Computed values

trigonal Cu2Au [P-3m1, #164], (01-12) facet; DFT-r2SCAN; surface energy: 1.1 J/m2
tetragonal Tl2CdSnTe4 [I-42m, #121]; r²SCAN+rVV10; density: 7.28 g/cm³; energy above competing phases: -16 meV/atom; cohesive energy: 2.80 eV/atom
rhombohedral YB [R-3m, #166], (0001) facet; DFT-r2SCAN; surface energy: 0.9 J/m2
tetragonal Ba4SnSb4 [P42/nmc, #137], (2 1 0) facet; r²SCAN+rVV10; surface energy: 0.5 J/m2
cubic Zr2MoIn [Fm-3m, #225], (1 1 0) facet; DFT-r2SCAN (remark: on (110), with the saddle 0.63 eV below the gas); barrier to splitting gaseous NH3 in r2SCAN: 0.00 eV
CaBiO3 [P21/c]; HSE06 with spin-orbit coupling where it matters, at 300 K; density-of-states mass of the electrons in HSE06: 0.59 mₑ
orthorhombic Mg3Hf2In3 [Pmmm, #47]; DFT-r2SCAN; density: 7.64 g/cm³; energy above competing phases: 5 meV/atom; cohesive energy: 3.32 eV/atom; states at Fermi level: 0.35 per eV per atom
TbMn2Ge2 [I4/mmm]; DFT-r2SCAN; formation energy: -0.6 eV/atom
rhombohedral Ta2Nb2C3 [R-3m, #166]; DFT-r2SCAN; shear modulus: 183 GPa; Young's modulus: 452 GPa
LiRh3Zn4 [I4/mmm], (116) surface; DFT-r2SCAN; work function: 4.2 eV
monoclinic Ba5Sb2O2 [C2/m, #12]; DFT-r2SCAN; density: 5.18 g/cm³; energy above competing phases: 89 meV/atom; cohesive energy: 4.25 eV/atom
orthorhombic Dy3Co3Zn [Cmcm, #63]; r²SCAN+rVV10 (remark: 4f moments left out); largest atomic moment: 1.35 μB; magnetisation: 0.00 T; size of the spin polarisation at Fermi level: 0.00 %; lead of parallel spins over the best other order: -22 meV per magnetic atom
rhombohedral Fe6Co [R-3m, #166]; DFT-r2SCAN; formation energy: -0.1 eV/atom
monoclinic Gd2MgPtO6 [P21/c, #14]; DFT-r2SCAN; largest atomic moment: 6.86 μB; magnetisation: 0.00 T; lead of parallel spins over the best other order: -1 meV per magnetic atom
orthorhombic Sr3Ni4Ge4 [Immm, #71]; DFT-r2SCAN; shear modulus: 38 GPa; Young's modulus: 98 GPa
Sr3SiO [Pnma]; the study of doping limits (r²SCAN+rVV10, against HSE06's band edges); p-type doping limit above the valence-band top: -0.52 eV